Computed values

When Al3B3N3Sb2P in P-62m is calculated with PBE+D3(BJ) (remark: doubtful: the cell and its end members may not have kept one structure), the energy of mixing from AlBNP and AlBNSb in the P-6m2 structure is -48.00 meV/atom.